LaNi3In2 (space group P6/mmm) was studied in DFT-r2SCAN (remark: the crystal is unstable), where its energy liberated by reaction with solid Al equals 2.79 eV per Al atom.
P63mc ZnO(10-10) on Pmn21 Cu2HgSiS4(110) was studied in r²SCAN+rVV10, where its separation work equals 0.706 J/m2, its shortest interatomic distance across the interface equals 1.99 Å and its interface dipole Δ equals 0.0592 eV.
BaY on amorphous HfO2 was studied in r²SCAN with HSE06 band edges (remark: a learned potential made the glass; doubtful), where its p-type Schottky barrier height equals 4.59 eV.
Within DFT-r2SCAN, Mg6Zn2TeSe2S5 (space group P-4m2) is found to have a K0 of 58 GPa.
Within DFT-PBEsol, the (10-11) surface of Y3P (space group P6_3/mmc) is found to have a γ_surf of 1.1 J/m2.
cubic SiGe(110) on an orthorhombic Sr2Sn(100) substrate was studied in r²SCAN+rVV10 with HSE06 band edges, where its ΔEv (SiGe relative to Sr2Sn) equals 0.0413 eV and its ΔEc (SiGe relative to Sr2Sn) equals 0.522 eV.
trigonal CaI2(0001) on a rhombohedral Bi2Te3(0001) substrate was studied in r²SCAN+rVV10 with HSE06 band edges, where its ΔEv (CaI2 relative to Bi2Te3) equals -1.50 eV and its ΔEc (CaI2 relative to Bi2Te3) equals 2.52 eV.
ZnS1−xTex (x = 0.5)/AlP on a (110) GaAs0.71P0.29 substrate was studied in HSE06 with spin–orbit coupling (remark: this method failed a lab check: barrier for electrons), where its ΔEc (AlP relative to ZnS0.5Te0.5) equals -0.531 eV.
Within r²SCAN+rVV10 with HSE06 band edges, P-6m2 ZrTe(10-11) on F-43m BN(110) (remark: this method failed a lab check: a barrier's change between two metals on one substrate) is found to have an n-type Schottky barrier height of 2.67 eV and a p-type Schottky barrier height of 3.12 eV.
Within r²SCAN+rVV10, hexagonal Ru(0001)/cubic MgPd(100) is found to have a separation work of 3.52 J/m2, a shortest interatomic distance across the interface of 2.62 Å and a Φ(Ru) − Φ(MgPd) of 0.667 eV.
monoclinic Co2Al9(001)/TiO2(110) (P4_2/mnm) was studied in r²SCAN+rVV10, where its shortest interatomic distance across the interface equals 1.90 Å and its interface dipole Δ equals -0.667 eV.
the hcp Tl(10-10)/hexagonal GaN(11-20) contact was studied in r²SCAN+rVV10 with HSE06 band edges (remark: this method failed a lab check: a barrier's change between two metals on one substrate), where its n-type Schottky barrier height equals 1.12 eV and its p-type Schottky barrier height equals 2.08 eV.
Within r²SCAN+rVV10, anti-ThCr2Si2-type La2BiO2(101)/tetragonal SnO2(100) is found to have a shortest interatomic distance across the interface of 2.08 Å and an interface dipole Δ of -3.90 eV.
a vertical In2Se3-oct/HfNBr heterostructure of monolayers was studied in HSE06 with r²SCAN's spin-orbit shift, where its theoretical Eg(HfNBr) equals 2.97 eV and its theoretical Eg(In2Se3-oct) equals 1.50 eV.
Pnma SrSnO3(010) on I4/mcm Ba3TiS5(001) was studied in r²SCAN+rVV10, where its separation work equals 1.28 J/m2, its shortest interatomic distance across the interface equals 2.32 Å and its interface dipole Δ equals 0.625 eV.
hexagonal BeO(10-10) on a rhombohedral RbHoS2(10-14) substrate was studied in r²SCAN+rVV10 with HSE06 band edges (remark: 4f levels left out), where its ΔEv (BeO relative to RbHoS2) equals -2.42 eV and its ΔEc (BeO relative to RbHoS2) equals 4.02 eV.